First-principles data

[DD-RSH-CAM] indium gallium zinc oxide (R3m, No. 160), manganese at an interstitial site (remark: this charge state isn't settled): nearest-neighbor Mn-O distance (charge state +2) = 2.08 Å